Computed values

When Nb substituting for Mg in MgO2 [Pa-3] (1 in 8) is calculated with r²SCAN, the lattice parameter a is 4.913 Å, the average bond length at the dopant site (6 nearest neighbors) is 2.036 Å and the relative change in volume per atom is 5.486 %. When Fe at the Pt position (Fe_Pt) in NiAs-type PtSn (1 in every 16 substituted) is calculated with vdW-DF-cx (remark: doubtful), the total magnetization of the cell is 1.967 μ_B. We ran HSE06 on YLu5Ru4Ni2 [I4/mmm] and found that its ΔE_f is -0.55 eV atom⁻¹. When the (010) surface of La6Ru2Zn [C2/m] (5.2 Å film) is calculated with PBEsol, the surface energy γ is 0.67 J/m^2. We ran HSE06 on Nb6Ru7 [R-3m] and found that its calculated band gap is 0.00 eV. We ran r²SCAN on Fr2NiH3F [Fmm2] and found that its electron band mass is 0.64 m₀. We ran HSE06 on a neutral Nb-site vacancy (V_Nb) (next to 4 C) in Nb3AlC2N2 [P3m1] (simulation box of 32 atoms) and found that its N(E) within ~0.4 eV of E_F is 0.300 states/eV per atom. When Ti3Zn2Ga(100) surface [Cmmm] (7.9 Å thick) is calculated with HSE12s+SOC (remark: doubtful: it includes the strain energy of another functional's geometry), the surface energy γ is 1.93 J/m^2.